Au_Zn in Ba₃Pd₄Zn₄ (I4̄2m) (1 in 12) was studied in HSE06 hybrid DFT, where its substitution energy E_sub equals -0.2 eV.
Ge_P in Al₄PAs₃ (I4̄2m) (1 in 5) was studied in MACE-MPA-0+D3(BJ) (machine-learned potential), where its substitution energy E_sub equals 2.0 eV.
Within r2SCAN meta-GGA, ScPt₂Zn₂Ga₂(0001) surface (R3̄m) (20.7 Å film) is found to have a density of states N(E) averaged over approximately EF ± 0.2 eV of 0.431 states/eV per atom.
Within GGA-PBEsol, a neutral Zn vacancy (site 2 of 4) in SrCa3Zn8 (Cm) (36-atom cell) is found to have a density of states N(E) averaged over approximately EF ± 0.4 eV of 0.549 states/eV per atom.